Computed values

Formula, Space group, System, Method, Remark, Result, experiment
MgZnO2(10-10) slab, "R-3m, #166", 5.2 Å film, HSE06@PBE, -, calculated band gap 2.29 eV, "Mg0.5Zn0.5O (alloy): band gap = 4.5 eV (film, metastable solid solution)"
BiSbSe3(100) slab, "Pnma, #62", 5.8 Å film, HSE06@PBE, -, ionization potential 5.73 eV, -
Ni6As2P, P-6, -, PW91, -, formation energy -0.31 eV per atom, -
TlBiCl4(010) slab, "Cmmm, #65", 5.1 Å film, DFT (PBEsol), -, mean distance to the nearest neighbour 2.769 Å; distance between the film's outermost nuclei 3.614 Å; shortest distance between two atoms 2.693 Å, -
Fe4CoNi3, Cmmm, "Pt substituting for Ni (site 3 of 3), 16.7% Pt", DFT (PBEsol), -, density of states within about 0.4 eV of the Fermi level 1.030 states/eV per atom; net spin moment of the cell 26.8 μB; largest spin moment on one atom 2.561 μB, -
NaLiAl2O4, C2221, -, SevenNet-0 (machine-learned potential), -, transverse speed of sound in a polycrystal 4.019 km/s; elastic Debye temperature 583.1 K, -
ZnB2CSi, "Pmn2_1, #31", -, SCAN, -, density of states within about 0.4 eV of the Fermi level 0.112 states/eV per atom, -
InAlPSb, "R3m, #160", -, HSE06@PBE, -, calculated band gap 0.73 eV, -
SnPtS2Se2, "P3m1, #156", "P substituting for S (PS) (next to 3 Pt), 1 in 8", PBE+D3(BJ), "doubtful: the moment doesn't fit the electron count, so bands are partly filled on this k-mesh", calculated gap between filled and empty levels 0.000 eV, -
MnZnTe2(11-20) slab, "R3m, #160", 6.5 Å film, DFT (PBEsol), not the ground state, largest spin moment on one atom 4.266 μB, -
eta-AuSn4, Ccce, "(001) surface, 13.1 Å film", r2SCAN meta-GGA, -, work function 4.37 eV, -
YAlSi, "Cmcm, #63", "neutral Al-on-Y antisite (AlY), 36-atom cell, from the pure elements", DFT (PBEsol), -, formation energy 3.05 eV, -
K6Au2Si5Ge3, "Pm, #6", -, r2SCAN meta-GGA, -, volume 29.7 Å³ per atom, -
RbZn4As3, P4/mmm, "Ga substituting for Zn, 25% Ga", r2SCAN meta-GGA, -, mean distance from the doped site to its 4 nearest neighbours 2.573 Å; change in volume per atom 3.983 %, -
ScBi2AlO6, "R3, #146", "Ge substituting for Bi (GeBi) (site 1 of 2), 1 in 6", HSE06 hybrid DFT, -, calculated gap between filled and empty levels 1.372 eV; net spin moment of the cell 1 μB; largest spin moment on one atom 0.341 μB, -
InSc5N5Sb, P3m1, -, DFT (PBEsol), doubtful, density of states within about 0.4 eV of the Fermi level 0.195 states/eV per atom, -
Si2N2O, -, "(110) film, about 9 Å thick", DFT (PBE), -, electron affinity 3.02 eV, -
rock-salt MgO(001) slab, -, 12.6 Å film, PBE0@PBE, -, electron affinity 0.96 eV, MgO (Fm-3m): electron affinity = 1 eV
Y3Pd4, "R-3, #148", "Au substituting for Pd (AuPd) (site 2 of 3), 6.25% Au", r2SCAN meta-GGA, -, density of states within about 0.4 eV of the Fermi level 0.501 states/eV per atom, -
YScInN3(010) slab, "Imm2, #44", 7.0 Å film, DFT (PBEsol), -, surface energy 1.06 J/m², -
In5Al3As2Sb6, Pm, -, PET-OMat-S (machine-learned potential), -, shear modulus (Hill average) 22.81 GPa; Young's modulus (Hill average) 58.18 GPa; Poisson's ratio (Hill average) 0.275; Vickers hardness (empirical estimate) 3.444 GPa; longitudinal speed of sound in a polycrystal 3.853 km/s; transverse speed of sound in a polycrystal 2.146 km/s, -
BiInSe3, "R3m, #160", "atomically thin sheet, 3 layers", PBE+D3(BJ), -, mean electron effective mass 0.34 electron masses, -
Cu2NF, "P-4m2, #115", -, DFT-LDA, -, density of states within about 0.4 eV of the Fermi level 0.361 states/eV per atom, -
AlFe3Co2Ni2, "I4mm, #107", -, revPBE, -, density of states within about 0.4 eV of the Fermi level 0.905 states/eV per atom; spin polarisation near the Fermi level -60.78 %; largest spin moment on one atom 2.853 μB, -